Calculated properties

Compound, System, Method, Remark, Initial-state Al 2p core-level shift ΔE_B with respect to the perfect crystal for the atom at 1.1 Å from the defect centre [eV], Initial-state Al 2p core-level shift ΔE_B with respect to the perfect crystal for the atom at 5.5 Å from the defect centre [eV], Initial-state Al 2p core-level shift ΔE_B with respect to the perfect crystal for the atom at 5.9 Å from the defect centre [eV]
alpha-Al2O3, "V(Al)-Ge(Al) complex, charge -2", r2SCAN, "such values missed their lab check, which had only other elements", -0.74, -1.35, -0.93